PtTa₂Se₆, sheet by DFT-r2SCAN -> lattice constant a 3.409 Å, lattice constant b 19.05 Å, height between the outermost atoms 3.866 Å
cubic ordered KI₀.₂₅Cl₀.₇₅ [Pm-3m, no. 221] by DFT (LDA) -> mean electron mass 0.38 m_e
trigonal Mg₂ZnO₃ [P-3m1, no. 164], neutral V_Zn center, 24 atoms per supercell by DFT-r2SCAN -> net spin moment of the cell 2 μB, largest spin moment on one atom 0.216 μB
Cu₃Sn, (111) film, slab thickness of about 9 Å by DFT-HSE06 -> calculated band gap 0.00 eV
RuCu [P-6m2], (11-20) surface, 5.2 Å film by DFT-PBEsol -> work function 4.47 eV
orthorhombic ordered Hg₀.₆Zn₀.₄Te [Imm2, no. 44], (010) face, d_slab = 11.2 Å by HSE12s (remark: doubtful: it includes the strain energy of another functional's geometry) -> surface energy 0.16 J/m2
hexagonal Gd₂Ni₁₂As₇ [P-6, no. 174] by DFT-PBEsol -> lattice constant a 9.239 Å, lattice constant c 3.800 Å
delta-MoN [P63mc], La substituting for Mo (site 1 of 2), 1 in 16 by DFT-HSE06 -> substitution energy 2.50 eV
double perovskite Ba₂TmNbO₆ by HISS (remark: doubtful: the cells may be in different spin or electronic states, so their differences needn't come from the stated change) -> density of states within about 0.4 eV of the Fermi level 0.420 states/eV per atom
Fe2GeSi [P4/mmm], (110) surface, 5.9 Å film by mTASK -> net moment 1.09 μB/atom
rhombohedral LaCuO₃ [R-3c, no. 167], Cl_O center, substituted fraction x = 1/24 by optB86b-vdW+U -> density of states within about 0.4 eV of the Fermi level 0.287 states/eV per atom
trigonal Hf₃ZrBi₂As₂ [P3m1, no. 156], P_As center (next to 6 Hf), substituted fraction x = 1/8 by DFT-HSE06 -> density of states within about 0.4 eV of the Fermi level 0.234 states/eV per atom
monoclinic Y₅CS₅ [C2/m, no. 12] by DFT-r2SCAN -> calculated band gap 0.00 eV
orthorhombic Nb₂VRu₆Zn₃ [Immm, no. 71] by DFT-r2SCAN -> bulk modulus 240 GPa
β-cristobalite SiO2 [I-42d], Ir substituting for Si, 6.25% Ir by DFT-PBEsol (remark: doubtful) -> calculated widest gap near the Fermi level 2.260 eV; vs experimental value: undoped SiO2 (amorphous, fused silica): band gap 9.0 eV (298 K)
tetragonal CaIrFeGe₂ [I-4m2, no. 119], (100) face, d_slab = 4.1 Å by DFT-HSE06 -> calculated band gap 0.00 eV
monoclinic K₂Cd₃SnP₄ [Cm, no. 8] by HISS -> mean electron mass 0.13 m_e
orthorhombic RhPd₂Pt₆ [Immm, no. 71] by r²SCAN+SOC -> density of states within about 0.4 eV of the Fermi level 1.478 states/eV per atom, energy of mixing from RhPt8 and RhPd8 in the I4/mmm structure -22.45 meV/atom
trigonal ScGaAl₄N₆ [P3m1, no. 156] by B1WC -> calculated widest gap near the Fermi level 3.935 eV, calculated gap between filled and empty levels 3.935 eV
CoNiGe [P-62m], (10-10) surface, 22.8 Å film by DFT-PBEsol (remark: doubtful) -> work function 4.97 eV
MgMnAu2 [P4/mmm], Zn substituting for Mg, 1 in 8 by DFT-PBEsol -> substitution energy 0.71 eV
trigonal MgZn₅S₅Te [P3m1, no. 156], neutral V_S center (site 1 of 5), 48-atom supercell, referenced to the pure elements by r²SCAN+D3(BJ)-ATM -> defect formation energy 4.45 eV
hcp Hf, (0001) face, d_slab = 15.0 Å by DFT-r2SCAN -> work function 4.48 eV; vs experimental value: Hf (hcp, P63/mmc): work function 3.9 eV (photoemission)
GaP, Se_Ga center, substituted fraction x = 1/16 by EV93 -> net spin moment of the cell 0.993 μB, largest spin moment on one atom 0.231 μB